First-principles data

Calculations on tetragonal ZnS (P4₂/mnm, #136) with HSE06 hybrid DFT yield a computed energy band gap of 3.42 eV. Experiment gives ZnS (phase not stated) a band gap of 3.6 eV (bulk). With r2SCANh, we obtain for Zn4ZrTi3N8 (P3m1) a computed band gap with SOC of 2.18 eV, a ρ_calc of 5.76 g/cm3 and an energy relative to the most stable decomposition products of 49 meV per atom. With r2SCAN meta-GGA, we obtain for β-CuAlO₂ a ρ_calc of 4.63 g/cm3, an energy relative to the most stable decomposition products of 201 meV per atom and an energy of cohesion of 5.38 eV/atom. When CuAlO2 (rhombohedral, R-3m) is measured, the density is 5.104 g/cm³ (X-ray). With HSE06+D3, we obtain for Ga2Te5 (I4/m) an E_form of -0.28 eV/atom. Calculations on orthorhombic ZrSnO₄ (Cmmm, #65) with r2SCAN meta-GGA yield a computed min. direct gap of 2.84 eV. With HSE06 hybrid DFT, we obtain for orthorhombic Zn₂MnO₃ (Cmc2₁, #36) a net spin moment of 0.00 μB per atom. With HSE06 hybrid DFT, we obtain for rhombohedral Ca₂Pt₃O₈ (R3̄m, #166) (temperature: 300) a lattice part of the thermal conductivity parallel to c at 300 K (Boltzmann transport theory, HSE06 hybrid DFT) of 16.27 W/mK. Calculations on monoclinic Be₂B₂O₅ (P2₁, #4) with HSE06 hybrid DFT yield a computed min. direct gap of 10.41 eV. With r2SCAN meta-GGA, we obtain for triclinic Rb₄SnO₄ (P1̄, #2) an E_form of -1.62 eV/atom. Calculations on orthorhombic ZnSiO₃ (Pnma, #62) with r2SCAN meta-GGA yield a high-frequency dielectric constant of 3.76, a lowest optical phonon frequency at Γ of 143 cm⁻¹, a max. Gamma-point phonon frequency (incl. LO/TO splitting) of 898 cm⁻¹ and an average frequency of the IR-active modes of 214 cm⁻¹. With HSE06 hybrid DFT, we obtain for orthorhombic RbGdTi₂O₆ (Cmc2₁, #36) (remark: without LO-TO splitting) an ω_max(Γ) of 847 cm⁻¹. With HSE06, on the structure from r2SCAN, of the electrons alone, at long wavelengths, we obtain for TlGdTi2O6 (Pmc21) a birefringence at the HSE06 level of 0.092 and a refractive index n (HSE06) of 2.389.